Simulation summary

With r2SCAN on r2SCAN+rVV10 geometries, we obtain for 2H-MoSe2:As (P63/mmc, [As] = 6.7×10²⁰ cm⁻³, 2.08% of Se sites) (bulk layered compound, periodic impurities in the neutral charge state, lattice vectors from r2SCAN+rVV10 before doping, SOC off) (remark: not checked against measurements) a ratio of doped to pristine band group velocity at the Fermi level, with supercell folding corrected for of 0.96, a Bloch character of the unfolded band at the Fermi energy of 78 %, an As-projected weight of the band at EF of 4.1 % and a contribution of the replaced host atom to the band at the Fermi surface before doping of 0.5 %.

Calculations on In-doped 3C-SiC (F-43m) with 3.7% of the C sites substituted (1.8×10²¹ cm⁻³) (without spin-orbit coupling, periodic arrangement of neutral dopant atoms, undoped bulk r2SCAN cell dimensions) with HSE06 on r2SCAN geometries (remark: not checked against measurements) yield a band velocity relative to the undoped band's (corrected for the array's band folding, valence band, at the level that one hole per dopant would reach) of 0.71, a spectral weight retained by the unfolded valence band at the level one hole per dopant would reach of 68 %, a share of the band on In (valence band, at the level that one hole per dopant would reach) of 1.6 % and a share of the band on the replaced atom before doping (valence band, at the level that one hole per dopant would reach) of 2.7 %.

Calculations on heavily doped SiGe (F-43m) with 3.7% substitution of Ge by C ([C] = 8.7×10²⁰ cm⁻³) (ordered alloy phase, periodic dopants in the neutral charge state, undoped r2SCAN lattice vectors, spin-orbit effects omitted) with TASK on r2SCAN geometries (remark: not checked against measurements) yield a doped-to-undoped conduction band velocity ratio at the filling level for one electron per dopant, corrected for supercell band folding of 0.96, an unfolded conduction-band spectral weight at the Fermi level expected for one electron per dopant of 85 %, a C character of the conduction band at the Fermi level corresponding to one electron per dopant of 3.1 % and a replaced-atom character of the undoped conduction band at the energy corresponding to a filling of one electron per dopant of 2.0 %.

With HSE06 on r2SCAN geometries, we obtain for C2/m β-Ga2O3 with 8.33% Ta-for-Ga substitution (3.2×10²¹ dopants per cm³) (neutral dopant in a periodic supercell, site coordinated by 6 O, undoped r2SCAN lattice parameters, without SOC) (remark: not checked against measurements; dopant states pin the Fermi level, so the carrier count is an estimate) a band velocity relative to the undoped band's (corrected for the array's band folding, conduction band, at the level that 0.5 electrons per dopant would reach) of 0.99, a spectral weight kept by the unfolded band (conduction band, at the level that 0.5 electrons per dopant would reach) of 90 %, a share of the band on Ta (conduction band, at the level that 0.5 electrons per dopant would reach) of 4.9 % and a share of the band on the replaced atom before doping (conduction band, at the level that 0.5 electrons per dopant would reach) of 4.2 %.

With TASK on r2SCAN geometries, we obtain for 4H-SiC:Ga (P63mc, [Ga] = 3.0×10²¹ cm⁻³, 6.25% of C sites) (ordered neutral h-site dopants, 4 Si neighbors, undoped-host lattice (r2SCAN), site sym. 3m, w/o SOC) (remark: not checked against measurements; another form is close in energy, and other methods may prefer it) a band velocity relative to the undoped band's (corrected for the array's band folding, valence band, at the level that one hole per dopant would reach) of 0.76, a spectral weight retained by the unfolded valence band at the level one hole per dopant would reach of 63 %, a share of the band on Ga (valence band, at the level that one hole per dopant would reach) of 0.5 % and a share of the band on the replaced atom before doping (valence band, at the level that one hole per dopant would reach) of 4.6 %.

With TASK on r2SCAN geometries, we obtain for selenium-doped SnO2 (space group P42/mnm) with 2.08% of the oxygen substituted (1.1×10²¹ dopant atoms/cm³) (periodic array of neutral dopants, at the undoped r2SCAN lattice, site symmetry m, no spin-orbit coupling) (remark: not checked against measurements; another form is close in energy, and other methods may prefer it) a doped-to-undoped conduction band velocity ratio at the filling level for one electron per dopant, corrected for supercell band folding of 1, an unfolded conduction-band spectral weight at the Fermi level expected for one electron per dopant of 95 %, a Se character of the conduction band at the Fermi level corresponding to one electron per dopant of 2.0 % and a replaced-atom character of the undoped conduction band at the energy corresponding to a filling of one electron per dopant of 0.9 %.

With HSE06 on r2SCAN geometries, we obtain for Al-doped 3C-SiC (F-43m) with 3.12% of the C sites substituted (1.5×10²¹ cm⁻³) (without spin-orbit coupling, periodic arrangement of neutral dopant atoms, undoped bulk r2SCAN cell dimensions) (remark: not checked against measurements) a band velocity relative to the undoped band's (corrected for the array's band folding, valence band, at the level that one hole per dopant would reach) of 0.94, a spectral weight retained by the unfolded valence band at the level one hole per dopant would reach of 67 %, a share of the band on Al (valence band, at the level that one hole per dopant would reach) of 0.6 % and a share of the band on the replaced atom before doping (valence band, at the level that one hole per dopant would reach) of 2.3 %.

With r²SCAN, we obtain for InAs (F-43m) with Si on 3.12% of the As sites (5.6×10²⁰ cm⁻³) (periodic array of neutral dopants, at the undoped r2SCAN+rVV10 lattice, no spin-orbit coupling) (remark: not checked against measurements) a ratio of doped to pristine band group velocity at the Fermi level, with supercell folding corrected for of 1.01, a Bloch character of the unfolded band at the Fermi energy of 90 %, a Si-projected weight of the band at EF of 4.8 % and a contribution of the replaced host atom to the band at the Fermi surface before doping of 2.3 %.

With r²SCAN, we obtain for heavily lanthanum-doped ZnO (P63mc, 6.25% of the zinc replaced, 2.6×10²¹ dopant atoms/cm³) (without spin-orbit coupling, periodic arrangement of neutral dopant atoms, undoped bulk r2SCAN cell dimensions) (remark: not checked against measurements) a ratio of doped to pristine band group velocity at the Fermi level, with supercell folding corrected for of 0.99, a Bloch character of the unfolded band at the Fermi energy of 85 %, a La-projected weight of the band at EF of 4.8 % and a contribution of the replaced host atom to the band at the Fermi surface before doping of 2.6 %.

Calculations on In2O3 (cubic, Ia-3) with 6.25% Ge occupancy of the In sublattice (1.9×10²¹ cm⁻³) (neutral dopant in a periodic supercell, site coordinated by 6 O, undoped r2SCAN lattice parameters, site symmetry -3, without SOC) with TASK on r2SCAN geometries (remark: not checked against measurements; another form is close in energy, and other methods may prefer it) yield a ratio of doped to pristine band group velocity at the Fermi level, with supercell folding corrected for of 1, a Bloch character of the unfolded band at the Fermi energy of 95 %, a Ge-projected weight of the band at EF of 4.2 % and a contribution of the replaced host atom to the band at the Fermi surface before doping of 3.4 %.

Calculations on arsenic-doped 4H-SiC (P6_3mc) with [As_Si] = 7.6×10²⁰ cm⁻³ (1.56% of that sublattice) (charge-neutral periodic doping, quasicubic site bonded to 4 carbon atoms, cell fixed to the undoped r2SCAN lattice, dopant site symmetry 3m, no spin-orbit interaction) with HSE06 on r2SCAN geometries (remark: not checked against measurements; another form is close in energy, and other methods may prefer it) yield a ratio of doped to pristine band group velocity at the Fermi level, with supercell folding corrected for of 0.95, a Bloch character of the unfolded band at the Fermi energy of 97 %, an As-projected weight of the band at EF of 5.8 % and a contribution of the replaced host atom to the band at the Fermi surface before doping of 1.0 %.

With TASK on r2SCAN geometries, we obtain for SnO2 (P42/mnm) with H on 2.08% of the O sites (1.1×10²¹ cm⁻³) (periodic array of neutral dopants, at the undoped r2SCAN lattice, no spin-orbit coupling) (remark: not checked against measurements; the mass is rough, as the band is strongly mixed) a ratio of doped to pristine band group velocity at the Fermi level, with supercell folding corrected for of 0.68.

With LAK on r2SCAN geometries, we obtain for InP (F-43m) with Cd on 1.56% of the In sites (3.1×10²⁰ cm⁻³) (periodic array of neutral dopants, at the undoped r2SCAN+rVV10 lattice, no spin-orbit coupling) (remark: not checked against measurements) a ratio of doped to pristine band group velocity at the Fermi level, with supercell folding corrected for of 0.95, a Bloch character of the unfolded band at the Fermi energy of 90 %, a Cd-projected weight of the band at EF of 2.3 % and a contribution of the replaced host atom to the band at the Fermi surface before doping of 0.4 %.

Calculations on C2/m β-Ga2O3 with 4.17% Hf-for-Ga substitution (1.6×10²¹ dopants per cm³) (ordered neutral dopants, site CN = 6 (O neighbors), undoped-host lattice (r2SCAN), site sym. m, w/o SOC) with LAK on r2SCAN geometries (remark: not checked against measurements) yield a ratio of doped to pristine band group velocity at the Fermi level, with supercell folding corrected for of 0.99, a Bloch character of the unfolded band at the Fermi energy of 97 %, a Hf-projected weight of the band at EF of 0.8 % and a contribution of the replaced host atom to the band at the Fermi surface before doping of 2.1 %.

With TASK on r2SCAN geometries, we obtain for Si:Ge (Fd-3m, 3.12 at.% substitutional, N_Ge = 1.5×10²¹ cm⁻³) (without spin-orbit coupling, periodic arrangement of neutral dopant atoms, undoped bulk r2SCAN cell dimensions) (remark: not checked against measurements) a doped-to-undoped conduction band velocity ratio at the filling level for one electron per dopant, corrected for supercell band folding of 1, an unfolded conduction-band spectral weight at the Fermi level expected for one electron per dopant of 99 %, a Ge character of the conduction band at the Fermi level corresponding to one electron per dopant of 3.9 % and a replaced-atom character of the undoped conduction band at the energy corresponding to a filling of one electron per dopant of 3.1 %.

Calculations on B-substituted GaAs (F-43m, Ga-site dopant fraction 6.25%, dopant concentration 1.4×10²¹ cm⁻³) (without spin-orbit coupling, periodic arrangement of neutral dopant atoms, undoped bulk r2SCAN cell dimensions) with r²SCAN (remark: not checked against measurements) yield a doped-to-undoped conduction band velocity ratio at the filling level for one electron per dopant, corrected for supercell band folding of 0.98, an unfolded conduction-band spectral weight at the Fermi level expected for one electron per dopant of 89 %, a B character of the conduction band at the Fermi level corresponding to one electron per dopant of 4.3 % and a replaced-atom character of the undoped conduction band at the energy corresponding to a filling of one electron per dopant of 3.9 %.

Calculations on 4H-SiC (P63mc) with Ge on 1.56% of the Si sites (7.6×10²⁰ cm⁻³) (periodic array of neutral dopants, site beside 4 C (hexagonal), at the undoped r2SCAN lattice, site symmetry 3m, no spin-orbit coupling) with HSE06 on r2SCAN geometries (remark: not checked against measurements; another form is close in energy, and other methods may prefer it) yield a doped-to-undoped conduction band velocity ratio at the filling level for one electron per dopant, corrected for supercell band folding of 1, an unfolded conduction-band spectral weight at the Fermi level expected for one electron per dopant of 99 %, a Ge character of the conduction band at the Fermi level corresponding to one electron per dopant of 1.2 % and a replaced-atom character of the undoped conduction band at the energy corresponding to a filling of one electron per dopant of 1.1 %.

Calculations on β-Ga2O3 (C2/m) with I on 2.78% of the O sites (1.6×10²¹ cm⁻³) (periodic array of neutral dopants, site beside 3 Ga (1 of them tetrahedral), at the undoped r2SCAN lattice, no spin-orbit coupling) with r²SCAN (remark: not checked against measurements; forms that distort the whole host were lower) yield a ratio of doped to pristine band group velocity at the Fermi level, with supercell folding corrected for of 1.01, a Bloch character of the unfolded band at the Fermi energy of 88 %, an I-projected weight of the band at EF of 1.9 % and a contribution of the replaced host atom to the band at the Fermi surface before doping of 1.5 %.

Calculations on silicon-doped SnO2 (space group P42/mnm) with 6.25% of the tin substituted (1.7×10²¹ dopant atoms/cm³) (without spin-orbit coupling, periodic arrangement of neutral dopant atoms, undoped bulk r2SCAN cell dimensions) with TASK on r2SCAN geometries (remark: not checked against measurements) yield a doped-to-undoped conduction band velocity ratio at the filling level for one electron per dopant, corrected for supercell band folding of 0.98, an unfolded conduction-band spectral weight at the Fermi level expected for one electron per dopant of 97 %, a Si character of the conduction band at the Fermi level corresponding to one electron per dopant of 1.1 % and a replaced-atom character of the undoped conduction band at the energy corresponding to a filling of one electron per dopant of 3.3 %.

With LAK on r2SCAN geometries, we obtain for Ge-doped InGaZnO4 (R3m, 25% of Zn sites substituted, 3.1×10²¹ cm⁻³) (Ga/Zn layer-ordered crystal, periodic neutral dopants, pristine r2SCAN cell, no SOC) (remark: not checked against measurements) a ratio of doped to pristine band group velocity at the Fermi level, with supercell folding corrected for of 1.07, a Bloch character of the unfolded band at the Fermi energy of 78 %, a Ge-projected weight of the band at EF of 8.5 % and a contribution of the replaced host atom to the band at the Fermi surface before doping of 2.0 %.

Calculations on heavily doped GaAs (F-43m) with 3.12% substitution of As by Bi ([Bi] = 6.9×10²⁰ cm⁻³) (without spin-orbit coupling, periodic arrangement of neutral dopant atoms, undoped bulk r2SCAN cell dimensions) with LAK on r2SCAN geometries (remark: not checked against measurements) yield a doped-to-undoped conduction band velocity ratio at the filling level for one electron per dopant, corrected for supercell band folding of 1.01, an unfolded conduction-band spectral weight at the Fermi level expected for one electron per dopant of 97 %, a Bi character of the conduction band at the Fermi level corresponding to one electron per dopant of 0.9 % and a replaced-atom character of the undoped conduction band at the energy corresponding to a filling of one electron per dopant of 1.2 %.

Calculations on indium-doped silicon (Fd-3m) with a substitutional dopant concentration of 9.2×10²⁰ cm⁻³ (1.85 at.%) (without spin-orbit coupling, periodic arrangement of neutral dopant atoms, undoped bulk r2SCAN cell dimensions) with TASK on r2SCAN geometries (remark: not checked against measurements; the mass is rough, as the band is strongly mixed) yield a ratio of doped to pristine band group velocity at the Fermi level, with supercell folding corrected for of 0.95.

Calculations on Si3Ge (P-4m2) doped with aluminum to 3.8×10²⁰ cm⁻³ (3.12% of the germanium sites) (ordered alloy phase, periodic dopants in the neutral charge state, undoped r2SCAN lattice vectors, spin-orbit effects omitted) with r²SCAN (remark: not checked against measurements) yield a ratio of doped to pristine band group velocity at the Fermi level, with supercell folding corrected for of 0.97, a Bloch character of the unfolded band at the Fermi energy of 92 %, an Al-projected weight of the band at EF of 2.3 % and a contribution of the replaced host atom to the band at the Fermi surface before doping of 1.1 %.

With LAK on r2SCAN geometries, we obtain for 4H-SiC (P63mc) with P on 1.56% of the Si sites (7.6×10²⁰ cm⁻³) (periodic array of neutral dopants, site beside 4 C (quasi-cubic), at the undoped r2SCAN lattice, site symmetry 3m, no spin-orbit coupling) (remark: not checked against measurements; another form is close in energy, and other methods may prefer it) a ratio of doped to pristine band group velocity at the Fermi level, with supercell folding corrected for of 0.95, a Bloch character of the unfolded band at the Fermi energy of 97 %, a P-projected weight of the band at EF of 4.9 % and a contribution of the replaced host atom to the band at the Fermi surface before doping of 1.0 %.